{"formula": "Mg–Cr pair (neutral atoms, isolated)", "case": "lowest electronic state found, relative to the separate atoms", "xc": "scalar-relativistic r2SCAN", "remark": "not checked against measurements", "interaction potential at an internuclear distance of 0.45 Å [eV]": 830.9, "interaction potential at an internuclear distance of 0.5 Å [eV]": 607.6, "interaction potential at an internuclear distance of 0.6 Å [eV]": 352.4, "interaction potential at an internuclear distance of 0.7 Å [eV]": 223.7, "interaction potential at an internuclear distance of 0.8 Å [eV]": 148.8, "interaction potential at an internuclear distance of 0.9 Å [eV]": 98.70}
{"formula": "NH2/NH-terminated β-Si3N4(0001) (6.0 NH2 nm⁻², 6.0 NH nm⁻²)", "case": "reaction N-H* + HfCl4 → N-HfCl3* + HCl (first ligand exchange), 1.50 nm² cell", "xc": "transition-state theory on RPBE//r2SCAN+rVV10", "remark": "r2SCAN+rVV10 missed its lab check on barriers; a lower path may exist; the products lie above the transition state", "log10 of the rate in s⁻¹ per unoccupied site for gas-phase reactant at 1 Torr crossing the barrier at 100 °C": -14.1, "log10 of the rate in s⁻¹ per unoccupied site for gas-phase reactant at 1 Torr crossing the barrier at 200 °C": -11.0, "log10 of the rate in s⁻¹ per unoccupied site for gas-phase reactant at 1 Torr crossing the barrier at 300 °C": -8.9, "log10 of the rate in s⁻¹ per unoccupied site for gas-phase reactant at 1 Torr crossing the barrier at 400 °C": -7.5}
{"formula": "adsorbate-free Al0.5Ga0.5N(10-10)", "case": "reaction NH3(g) → NH2* + H* (dissociative adsorption; NH2 goes to the Ga atom and H to the N atom) at two bonded surface atoms (bare Ga and bare N), 1.27 nm² cell", "xc": "ωB97M-V//r2SCAN+rVV10", "remark": "r2SCAN+rVV10 missed its lab check on barriers; one random arrangement of the alloy; the adsorbed state is at another site", "forward reaction barrier from the adsorbed state [eV]": 1.22}
{"formula": "c-boron phosphide", "case": "point defect Si_i, neutral", "xc": "r²SCAN", "interatomic distance r_Si–P (2nd nearest P) [Å]": 2.33, "bond-stretching force constant between silicon and its 2nd closest phosphorus atom [eV/Å²]": 6.5, "3rd to 4th shortest Si–P interatomic distance [Å]": 2.46, "radial force constant per pair for the 3rd to 4th shortest Si–P distances [eV/Å²]": 2.8}
{"formula": "lutetium nickel silicide LuNi2Si2", "sg": "I4/mmm, #139", "case": "r2SCAN structure", "xc": "r2SCAN+SOC", "specific Sharvin conductance, (001) plane [×10¹⁵ S/m²]": 0.873, "specific Sharvin conductance, (100) plane [×10¹⁵ S/m²]": 0.697, "specific Sharvin conductance, (110) plane [×10¹⁵ S/m²]": 0.665, "specific Sharvin conductance, (101) plane [×10¹⁵ S/m²]": 0.740, "specific Sharvin conductance, (111) plane [×10¹⁵ S/m²]": 0.694}
{"formula": "amorphous-phase Ga2O3", "case": "O atom (bonded to 4 Ga at 1.93 to 2.06 Å), defect-free, quenched sample 4", "xc": "HSE06 on r2SCAN geometries", "remark": "such values missed their lab check; a learned potential made the glass; the sign means little, as η is near 1", "¹⁷O quadrupole coupling constant (C_Q) [MHz]": -1.88}
{"formula": "surface reaction CH3C(O)CHC(CH2)O_ads → CH2C(O)CHC(CH2)O_ads + H_ads on NiSi(010) terminated by both Ni and Si atoms (axis convention b < a < c)", "xc": "harmonic transition-state theory on rev-vdW-DF2", "remark": "this method missed its lab check on barriers", "log10 of the forward rate constant in s⁻¹ at 200 °C": 4.6, "log10 of the forward rate constant in s⁻¹ at 300 °C": 6.0, "log10 of the forward rate constant in s⁻¹ at 400 °C": 7.0, "log10 of the reverse rate coefficient in s⁻¹ per surface site at 300 °C, for unit coverages of the reacting species": 5.7}
{"formula": "rutile polymorph of TiO2", "case": "(001) film clamped to the lattice of IrO2, space group P42/mnm", "xc": "LDA", "remark": "not checked against measurements", "energy cost of straining the stress-free cell [meV per formula unit]": 47.1, "⟨σ∥⟩ (tension positive) [GPa]": -10.6, "biaxial strain (positive = tensile) [%]": -2.46}